Calculated properties

- MnFe$_{2}$Hf$_{3}$Sb$_{6}$ (P$\bar{3}$1m): PBEsol+SOC (remark: doubtful: it includes the strain energy of another functional's geometry) enthalpy of mixing ΔH$_{mix}$ from the P$\bar{3}$m1 end members MnHfSb$_{2}$ and FeHfSb$_{2}$ 1.313 meV atom⁻¹